First-principles data

DFT-PBE gives a two-dimensional crystal of HfMoTe₄ (+0.8% biaxial strain in its plane) (remark: doubtful: the cells may differ in a second way, such as a distortion that only some of them made, so their differences needn't come from the stated change) a work function of 5.21 eV.
rev-vdW-DF2 predicts that a two-dimensional crystal of TaMoSeTe₃ (remark: doubtful) has a work function of 4.96 eV.
DFT-PBEsol gives a two-dimensional crystal of TaMo₂S₄TeSe (remark: doubtful) a work function of 5.13 eV.
DFT (LDA) gives a two-dimensional crystal of YCI (+2.25% uniaxial strain along a shortest lattice vector, other dimensions held) a work function of 4.68 eV.
DFT (LDA) gives a two-dimensional crystal of Ti₂STe₂Se (+1% biaxial strain in its plane) a work function of 5.26 eV.
DFT-PBEsol predicts that a sheet of InP (remark: doubtful) has a work function of 5.75 eV.
DFT (LDA) predicts that a sheet of TiSeTe (on the lattice of HfSeTe) (remark: doubtful) has a work function of 5.12 eV.
PW91 predicts that a two-dimensional crystal of VHfS₂Se₂ (+1% uniaxial strain along a shortest lattice vector) (remark: doubtful) has a work function of 5.44 eV.
DFT (LDA) gives a two-dimensional crystal of SbVN₂Cl₂ (-0.8% biaxial strain in its plane) a work function of 5.90 eV.
DFT-PBEsol gives a sheet of NbS2 a work function of 6.10 eV.
r2SCAN+rVV10 gives a two-dimensional crystal of ReSSe (remark: doubtful) a work function of 4.40 eV.
DFT-PBE gives a two-dimensional crystal of TiTaS₂Te₂ a work function of 4.57 eV.